Calculated properties

| Compound | Space group | Case | Functional | Result |
|---|---|---|---|---|
| PbMgKCs | Amm2 | - | PBEsol+D3 | mean density of states in a window of roughly ±0.2 eV centred on E_F 0.365 states/eV per atom |
| Pt7Ti | I4/mmm | (001) in-plane biaxial strain of -0.5% | BEEF-vdW | mean density of states in a window of roughly ±0.2 eV centred on E_F 0.971 states/eV per atom; E_strain 0.669 meV atom⁻¹; ⟨σ_∥⟩ (tension positive) -1.294 GPa |
| Al3Ti2W | Amm2 | uniaxial strain ε = +1.2% along [001] | rSCAN | mean density of states in a window of roughly ±0.2 eV centred on E_F 0.636 states/eV per atom |
| Re3Ge | I4/mmm | in the unit cell of Mn3Ge | r2SCAN-L | mean density of states in a window of roughly ±0.2 eV centred on E_F 0.840 states/eV per atom; average v_F 5.184 10⁵ m/s |